Simulation summary

According to PET-OMat-S (machine-learned potential), WMoSi4 (P4/nmm) has a C44 of 168.7 GPa, a Poisson's ratio (Voigt–Reuss–Hill average) of 0.192, a longitudinal sound velocity vl (polycrystalline) of 7.304 km s⁻¹, an aggregate shear-wave velocity VS of 4.509 km s⁻¹ and a Debye temperature from elastic wave velocities of 620.0 K.

According to PET-MAD-S 1.6 (machine-learned potential), Rb2Li2SeTe (P4mm) has a C44 of 10.45 GPa, a Poisson's ratio (Voigt–Reuss–Hill average) of 0.250, a longitudinal sound velocity vl (polycrystalline) of 3.264 km s⁻¹, an aggregate shear-wave velocity VS of 1.885 km s⁻¹ and a Debye temperature from elastic wave velocities of 202.1 K.